Computed values

According to transition-state theory on optB88-vdW//r2SCAN+rVV10, the reaction HfCp(NMe2)3 → Hf(C5H5)(NMe2)2* + NMe2* (HfCp(NMe2)3 = (cyclopentadienyl)tris(dimethylamido)hafnium) at a full inhibitor layer of bis(dimethylamino)dimethylsilane (bound by SiMe2(NMe2)2 → SiC4H12N* + C2H6N*; 1.3 per nm²) on clean W(110) surface (surface cell area 1.48 nm², p = 10 Pa) (remark: not checked against measurements; an unconfirmed saddle; the inhibitors move aside, over an unknown barrier; the product can fall back, so it assumes a further step that takes 1 s; with estimated vibrations) has a log10 of the site-normalised net rate (s⁻¹) at 150 °C, parallel reactions not considered of -32.3, a log10 of the site-normalised net rate (s⁻¹) at 250 °C, parallel reactions not considered of -29.9 and a log10 of the site-normalised net rate (s⁻¹) at 350 °C, parallel reactions not considered of -28.3. At the transition-state theory on r2SCAN+rVV10 level, the reaction OH* + Hacac → acac* + H2O (Hacac = acetylacetone (enol)) on (0001) surface of wurtzite CoO bearing 5.7 bridging OH groups per square nanometre, representing cobalt native oxide (surface cell area 1.40 nm², p = 10 Pa) (remark: this method missed its lab check on sticking probabilities) shows a log10 of the site-normalised net rate (s⁻¹) at 150 °C, parallel reactions not considered of 4.4, a log10 of the site-normalised net rate (s⁻¹) at 250 °C, parallel reactions not considered of 4.3, a log10 of the site-normalised net rate (s⁻¹) at 350 °C, parallel reactions not considered of 4.2 and a log10 of the site-normalised net rate (s⁻¹) at 450 °C, parallel reactions not considered of 3.9.